First-principles data

Ag₂PdSn [P3m1], at 8 GPa by GGA-PBEsol => volume per atom 16.9 A^3/atom
Sc₈InGaN₁₀ [P1̄] by GGA-PBE => volume per atom 11.5 A^3/atom
CrOBr, 2D sheet, +1.5% in-plane biaxial strain by GGA-PBE => magnetic moment per atom 1.00 μB per atom
Rb₄PCl [P6̄m2], at 0.5 GPa by PW91 => volume per atom 36.0 A^3/atom
θ-Al₂O₃ [C2/m], +3% [010] uniaxial strain by GGA-PBEsol => calculated band gap 4.20 eV [expt.: unstrained Al2O3 (θ, C2/m): band gap = 7.4 eV]
CrNbN2 [R-3m] by LDA (VWN) => magnetic moment per atom 0.42 μB per atom
GeSSe, 2D sheet, +1% in-plane biaxial strain by PBE+D3(BJ)-ATM+SOC => energy difference ΔE with respect to the unstrained lattice 2.289 meV/atom, mean in-plane stress (σxx + σyy)/2 (negative in compression) 1.010 N/m
HfWO4 [P4/mmm] by GGA-PBE => density of states N(E) averaged over approximately EF ± 0.2 eV 0.780 states/eV per atom
CdZnTe₂ [P3m1], biaxially strained by -1% in the (0001) plane by GGA-PBE => unit-cell parameter a 4.451 Å, lattice parameter c 7.480 Å, crystallographic density Dx 5.602 g/cm3, mean nearest-neighbour (NN) spacing 2.713 Å, min. Cd–1NN distance 2.803 Å, longest Cd bond length in the first coordination shell 2.841 Å
brownmillerite Ba₂In₂O₅, -1.5% [100] uniaxial strain by PET-MAD-S 1.6 (machine-learned potential) => energy difference ΔE with respect to the unstrained lattice 1.116 meV/atom, σ (uniaxial, tension positive) -1.383 GPa
monoclinic InSe by rev-vdW-DF2 => volume per atom 26.7 A^3/atom
TlMn6VO12 [C2/m] by PBE+U => unit-cell parameter a 10.75 Å, length of lattice vector b 7.361 Å, lattice parameter c 7.628 Å, β angle of the conventional unit cell 134.3 degrees
ScGaN₂ [P3m1] by PET-OMAD-S+D3(BJ) (machine-learned potential) => formation energy per atom -1.21 eV/atom
Pd₅AlI₂, 2D sheet, uniaxially strained in-plane by +1.5%, normal to a shortest lattice vector by GGA-PBEsol => mean nearest-neighbour (NN) spacing 2.664 Å, thickness t measured between outermost atomic centres 7.103 Å, min. Pd–1NN distance 2.648 Å, longest Pd bond length in the first coordination shell 2.860 Å, in-plane lateral strain -0.285 %
MnPS₃ [C2/m] by rev-vdW-DF2 => volume per atom 19.9 A^3/atom
BaSrHfZrO₆ [P4₂/mmc] by GGA-PBEsol => formation energy per atom -3.43 eV/atom
SnHgSeTe [R3m] by rVV10 => crystallographic density Dx 7.548 g/cm3, mean nearest-neighbour (NN) spacing 3.035 Å, unit-cell parameter a 4.359 Å, lattice parameter c 21.09 Å, mean Hg-site bond distance (CN = 6) 3.065 Å
delafossite AuAlO₂ [R3̄m] by GGA-PBE => crystallographic density Dx 9.263 g/cm3, mean nearest-neighbour (NN) spacing 1.989 Å, unit-cell parameter a 2.932 Å, lattice parameter c 18.49 Å, mean Au-site bond distance (CN = 2) 2.132 Å
Ti₂NbVN₄ [R3m] by MACE-MPA-0 (machine-learned potential) => lowest optical-branch frequency at the BZ center (negative for an imaginary mode) 105.2 cm-1
CdZnO₂ [Pmn2₁] by GGA-PBE => volume per atom 14.3 A^3/atom
BaPbTi₂O₆ [Pmm2], biaxially strained by +1.6% in the (010) plane by HSE06 hybrid DFT => calculated minimum direct band gap 3.478 eV
Cu₈CrO₆ [P6₃cm] by PBE+U => formation energy per atom -0.69 eV/atom
HfSn₂GeO₈ [Cmm2], -1.5% [100] uniaxial strain by GGA-PBEsol => calculated band gap 1.96 eV
Ca₂SbH [P6̄m2], at 6 GPa by GGA-PBEsol => volume per atom 28.4 A^3/atom
Fe₃NiB₂ [Fmm2] by DFT-LDA => density of states N(E) averaged over approximately EF ± 0.2 eV 0.997 states/eV per atom, electron spin polarization in an energy window around EF -22.13 %, highest spin moment of any atom 1.757 Bohr magnetons
TaNbN₂ [Cm] by MACE-MPA-0 (machine-learned potential) => formation energy per atom -1.09 eV/atom
MoSe2, sheet, -1.2% uniaxial strain in its plane, at right angles to a shortest lattice vector by GGA-PBEsol => ionization energy 5.34 eV
TlAlSb₂ [P4̄m2] by r2SCAN meta-GGA => GH 23.35 GPa, VRH Young's modulus 59.62 GPa, C11 81.16 GPa, C12 20.42 GPa, C13 33.30 GPa, C33 63.69 GPa
L12 LuAl₃, biaxially strained by +2% in the (001) plane by GGA-PBEsol => lowest optical-branch frequency at the BZ center (negative for an imaginary mode) 168.7 cm-1
L10-ordered MnGa, at 3 GPa by DFT-LDA => magnetic moment per atom 1.21 μB per atom
HfTi₃O₈ [Immm], biaxially strained by +2.25% in the (001) plane by GFN1-xTB (tight binding) => volume per atom 10.1 A^3/atom
TaW₂MoSe₈ [Pmm2], biaxially strained by +2% in the (010) plane by PBE+D3(BJ) => longest Se bond length in the first coordination shell 2.593 Å, ε⊥ (normal to the (010) plane) -0.668 %